DFT results

At the rigid-ion Morse (force field) level, monoclinic ordered Zr0.25Ti0.75O2 (space group Pm) (uniaxially strained by -2.4% along [010]) shows a strain energy of 6.838 meV per atom and a uniaxial tensile stress (negative in compression) of -7.708 GPa.

At the MS-PBEl level, hexagonal ZrCo7 (space group P-6m2) (in the TiCo7 lattice) shows a magnetization M of 1.10 μB/atom.

At the DFT-PBEsol level, tetragonal calcium dioxide (CaO2) (space group I4/mmm) shows an enthalpy of formation of -1.97 eV/atom. In the lab, CaO2 (I4/mmm) shows a formation enthalpy of -652.7 kJ/mol (C11, 298.15 K).

At the DFT-PBEsol level, Ta2GaC MAX phase (uniaxially strained by +1.5% along [1-100]) shows an average DOS within approximately ±0.2 eV of the Fermi level of 0.388 states/eV per atom, a strain energy of 2.491 meV per atom and a uniaxial tensile stress (negative in compression) of 3.808 GPa.

At the DFT (LDA) level, trigonal Hf2NiCu3AlGa (space group P3m1) (under an applied pressure of 5 GPa) shows an average DOS within approximately ±0.4 eV of the Fermi level of 0.421 states/eV per atom.

At the DFT-r2SCAN level, tetragonal Y2SiCrO8 (space group I-4) (under an applied pressure of 6 GPa) shows a median energy of optical transitions of 5.001 eV.

At the DFT-PBEsol level, orthorhombic ordered Ga0.2Al0.8As0.2Sb0.8 (space group Imm2) (under an applied pressure of 3 GPa) shows a hole effective mass (harmonic mean over directions) of 0.173 m₀.

At the N12 level, cubic BeCu3O4 (space group P-43m) shows an average DOS within approximately ±0.2 eV of the Fermi level of 0.692 states/eV per atom.

At the MGGAC level, ZnInF6 (space group R-3) shows an average DOS within approximately ±0.2 eV of the Fermi level of 0.970 states/eV per atom.

At the DFT (LDA) level, Ba2SrScTi2O9 (space group P-3m1) shows a calculated bandgap energy of 0.00 eV.

At the DFT-PBEsol level, tetragonal MnFeNi4Ga2 (space group P4/mmm) (uniaxially strained by +2% along [001]) shows an average DOS within approximately ±0.2 eV of the Fermi level of 0.683 states/eV per atom, a spin polarization P close to the Fermi level of -46.91 %, a highest spin magnetic moment among all atomic sites of 3.170 μ_B, a strain energy of 0.985 meV per atom and a uniaxial tensile stress (negative in compression) of 1.765 GPa.

At the DFT (LDA) level, MgV2O2F8 (space group C2/m) (remark: doubtful: it includes the strain energy of another functional's geometry) shows an enthalpy of formation of -3.27 eV/atom.

At the vdW-DF-cx level, orthorhombic LaRu2Ga (space group Cmcm) shows an average DOS within approximately ±0.2 eV of the Fermi level of 0.779 states/eV per atom.

According to DFT-r2SCAN, trigonal Al6As5Sb (space group P3m1) has a S-wave velocity of the polycrystalline material of 3.331 km/s and a θD^el of 382.3 K.

According to rSCAN, tetragonal K2CuAuCl6 (space group I4/mmm) (remark: doubtful: it includes the strain energy of another functional's geometry) has an enthalpy of formation of -1.24 eV/atom.

At the DFT-PBEsol level, tetragonal Sc4RuIr (space group I422) (under an applied pressure of 4 GPa) shows an average volume per atom of 18.7 Å3/atom.

At the HSE06+BSE level, tetragonal Ba3AlO4F (space group I4/mcm) shows a binding energy of the first direct exciton of 0.647 eV and an index of refraction n at a wavelength of 589 nm accounting for electron-hole attraction of 1.966.

At the r2SCAN+D3(BJ) level, monoclinic Hf2NbS5Te (space group Cm) (uniaxially strained by -1.5% along [100]) shows an a of 18.37 Å, a cell length b of 3.580 Å, a lattice parameter c of 6.159 Å, a ρ of 6.050 g/cm^3, a mean nearest-neighbor separation of 2.530 Å and a minimum first-shell coordination distance d_min of S of 2.482 Å.

At the PET-OMat-S (machine-learned potential) level, Sc4RhCo2Hg (space group R-3m) shows a Voigt–Reuss–Hill shear modulus of 36.71 GPa, an aggregate Young's modulus Y (VRH) of 98.55 GPa, an elastic stiffness constant C11 of 152.2 GPa, an elastic stiffness constant C12 of 86.94 GPa, an elastic stiffness constant C13 of 76.85 GPa and an elastic stiffness constant C33 of 152.2 GPa.

According to r2SCANh, monoclinic Mg2SnCdSe4 (space group C2/m) (in the Mg2SnZnSe4 lattice) has a calculated bandgap energy of 0.92 eV.

At the DFT-r2SCAN level, orthorhombic RhIn3 (space group Pnma) (under an applied pressure of 4 GPa) shows an average DOS within approximately ±0.4 eV of the Fermi level of 0.376 states/eV per atom and a ΔH relative to P42/mnm of -13.45 meV per atom.

At the DFT-HSE06 level, Zn4SSe3 (space group Amm2) (-1.5% uniaxial strain along [010]) shows a calculated bandgap energy of 2.53 eV.

At the DFT-r2SCAN level, rhombohedral ordered Cd0.5Zn2.5Ga2 (space group R-3m) shows an average DOS within approximately ±0.2 eV of the Fermi level of 0.274 states/eV per atom.

According to DFT-r2SCAN, Cd2Zn3Se3Te2 (space group Cm) has a calculated bandgap energy of 1.15 eV.